DFT results

compound; space group; case; theory; remark; result
Tc4Al3; I4/mmm; -; r2SCAN; -; average energy of a set of vacancies 2.09 eV
CaGeLa2O6; R-3, #148; -; r2SCAN+U, at the ground state's structure; -; predicted Ce³⁺ 5d level position below the host CBM 0.36 eV
Mg5N8Ta3; R-3m, #166; -; PBEsol; -; atomic volume 10 Å³/atom
CoCuZr4; I422, #97; (103) face; r2SCAN; -; surface energy per unit area 1.9 J m-2
Sc4Se3Tl; P63/mmc, #194; (21-30) face; r2SCAN; perhaps lowered by a distortion; surface energy per unit area 0.8 J m-2
Mg5O6V; C2/m, #12; -; r2SCAN+U; -; compression modulus 170 GPa
CaGa2P2; P63/mmc, #194; -; HSE06; -; total magnetic moment per atom 0.0 μB/atom
H2Mg5O6; P-3m1, #164; -; HSE06; -; computed VBM–CBM gap 6.0 eV
Ba6O8Zr; Fm-3m, #225; -; evGW0; -; computed VBM–CBM gap 4.6 eV
Co4Ge6In; I-42m, #121; (001) face; r2SCAN; -; non-dissociative NH3 adsorption energy with the r2SCAN functional -0.53 eV
GeNi4O8Ti; F-43m, #216; -; r2SCAN+U; -; E_f -1.9 eV/atom
layered perovskite Ca3O7Ti2; -; gap: HSE06, wavelength: 589, thickness: 500; r2SCAN with independent particles and HSE06's gap, where absorption reaches 1 per μm; by direct transitions alone, 0.14 eV above the indirect gap; photon energy at which the absorption coefficient reaches 1 μm⁻¹ 4.23 eV
Mg2O9Ti4; P-3c1, #165; -; r2SCAN; the magnetic order is undecided; total magnetic moment per atom 0.1 μB/atom
Mg2AsN3; Cmc21; -; r2SCAN (on a learned potential's structures, which DFT didn't relax again where its forces were small, with any size correction from that potential's own relaxations); -; Em (Cu_i, lowest-barrier path) 0.282 eV
CuInGeSe4; I-4; -; the study of doping limits (r2SCAN, against HSE06's band edges); -; "n-type doping limit below the conduction band minimum 0.51 eV; lowest Fermi level attainable by p-type doping, referenced to the VBM 0.30 eV"
ordered ErGa0.5Al1.5; R-3m, #166; (02-21) face; r2SCAN; -; surface energy per unit area 1.4 J m-2
B4Mo3Nb; Amm2, #38; -; r2SCAN; -; E_f -0.6 eV/atom
B8Rh18Zn11; P4/mbm, #127; -; r2SCAN; −2.83 eV on another face; r²SCAN ΔE_ads(S) -1.781 eV
Cd2Y13; P-1, #2; -; r2SCAN+rVV10; the magnetic order is undecided; total magnetic moment per atom 0.0 μB/atom
Fe4GaV3; R-3m, #166; -; r2SCAN; -; "mass density 7.37 g cm⁻³; ΔE vs. competing phases 69 meV/atom; cohesive energy Ec 4.54 eV/atom; density of states at the Fermi level 0.85 per eV per atom"
Co3Ru4; R-3m, #166; (01-15) face; r2SCAN; -; workfunction 4.3 eV
double perovskite BiLaO6Sr2; -; -; an optimally tuned hybrid (PBE-based); -; "tuned short-range Fock exchange fraction α 21.9 %; spatial spread of the Wannier orbital on which the hybrid functional is tuned 1.23 Å²"
Ca2MoO5; C2, #5; -; DD-r2SCANH with spin-orbit coupling; -; offset of the lowest direct gap above the band gap computed with DD-r²SCANH 0.11 eV
AgGaMg2Te4; I-42m, #121; point defect Cu_Ga; the study of a defect (r2SCAN+rVV10, against HSE06's band edges, with one trapped carrier's self-interaction removed); -; ΔEf of the defect at midgap under optimal growth conditions for its formation 0.78 eV
Ag2AlGaO4; P-3m1, #164; temperature: 300, carriers: holes, doping: 19; AMSET in r2SCAN; -; "μh (AMSET, 300 K) 10 cm²/Vs; p-type Seebeck coefficient S (10¹⁹ cm⁻³, 300 K, AMSET) 549 μV K⁻¹; maximum p-type power factor at 300 K from AMSET 68.5 μW/(cm K²)"
B3Co7Gd2; P6/mmm, #191; -; r2SCAN; -; atomic volume 12 Å³/atom
LaFeGe3; I4mm; (213) surface; r2SCAN; -; surface energy per unit area 1.1 J m-2
InMgNi; Fddd, #70; (133) face, spin polarization neglected; r2SCAN; -; surface energy per unit area 1.1 J m-2
Cs2In7Sb; P4mm, #99; -; r2SCAN+rVV10; -; "shear modulus 16 GPa; E-modulus 41 GPa"
CuMnTe4; P21/c, #14; double counting: fixed, kelvin: 600; r2SCAN+DMFT at 600 K with a fixed double counting; -; percentage of magnetic-ion-derived states at the poorer edge of the DMFT gap Eg, reported as 0 if Eg is zero or set by a wide band 0.00 %
Hf2NbGe2; P4/mbm; (310) surface; r2SCAN; -; workfunction 4.2 eV
Ag4Li5; I4/mmm, #139; -; r2SCAN; -; atomic volume 16 Å³/atom